Calculated properties

Q: What does r2SCAN with half a core hole give for an O atom (neighbours Ga at 1.94 Å (which has 5 O), In at 2.06 Å (5 O), In at 2.11 Å (6 O)) in amorphous In-Ga-Zn oxide (In:Ga:Zn = 10:1:1) (defect-free, quenched sample 4, rearranged to a lower form, 1 eV broadening, energy scale calibrated to ZnO's measured peak) (remark: such values missed their lab check; a learned potential made the glass)?
A: The O K-edge absorption threshold (taken at a cross-section of 0.25 Mb) is 531.13 eV, the O K-edge XAS centroid (528–548 eV) is 538.64 eV, the O K-edge XANES peak energy (peak 1 of 2) is 534.3 eV and the position of the 2nd of 2 oxygen K-edge absorption peaks is 541.2 eV.